Si31C33 (P3m1) by DFT (r2SCAN) -> electronic dielectric constant 6.65, lowest Γ-point optical vibrational wavenumber 116 1/cm, highest zone-centre phonon wavenumber with the longitudinal-optical (LO) correction 982 1/cm, mean polar phonon frequency 803 1/cm
AlSeBr (R3m) by HSE06+D3 -> computed minimum direct band gap 3.86 eV, bandgap calculated with spin–orbit coupling (SOC) 3.65 eV, calculated density 3.90 g/cm3, E_hull (compound itself excluded from the hull) 14 meV atom⁻¹ [experimental value: AlSeBr (monoclinic, P21/m): density = 2.98 g/cm³]